Simulation summary

With ωB97M-V//ωB97X-D3(BJ), we obtain for gaseous Ir(PF3)2 (name: bis(trifluorophosphine)iridium) an Ir 5d character of the orbital vacated on vertical ionization of 46 %, a P 3s character of the orbital vacated on vertical ionization of 19 %, a P 3p character of the orbital vacated on vertical ionization of 18 %, a F 2p character of the orbital vacated on vertical ionization of 8 %, a vacated-MO fraction outside the free atoms' occupied AO shells (vertical ionization) of 9 % and an RMS radius of the orbital vacated by vertical ionization of 1.8 angstrom.
Calculations on gaseous IrOF3 (name: trifluorooxoiridium) with ωB97M-V//ωB97X-D3(BJ) yield an Ir 5d character of the orbital vacated on vertical ionization of 60 %, a F 2p character of the orbital vacated on vertical ionization of 38 % and an RMS radius of the orbital vacated by vertical ionization of 1.4 angstrom.
Calculations on gaseous IrH(CO)2 (name: dicarbonylhydridoiridium) with ωB97M-V//ωB97X-D3(BJ) yield an Ir 5d character of the orbital vacated on vertical ionization of 75 %, an Ir 6s character of the orbital vacated on vertical ionization of 18 % and an RMS radius of the orbital vacated by vertical ionization of 1.3 angstrom.
Calculations on gaseous IrO2Cl (name: chlorodioxoiridium) with ωB97M-V//ωB97X-D3(BJ) yield an Ir 5d character of the orbital vacated on vertical ionization of 43 %, a Cl 3p character of the orbital vacated on vertical ionization of 38 %, an O 2p character of the orbital vacated on vertical ionization of 18 % and an RMS radius of the orbital vacated by vertical ionization of 1.7 angstrom.